Simulation summary

With DD-PBE0, we obtain for a single H2O inserted into amorphous In-Ga-Zn oxide (1:1:4 cation ratio) as an intact molecule or an OH pair (remark: a learned potential made the glass; not checked against measurements, and a related check on crystals missed) a standard deviation over sites beside voids of the energy as two hydroxyls less that as the whole molecule of 0.41 eV.